First-principles data

InAgAuPd [F-43m, #216] | DFT-r2SCAN | lattice constant a 6.541 Å | density 12.48 g/cm³ | mean distance to the nearest neighbour 2.833 Å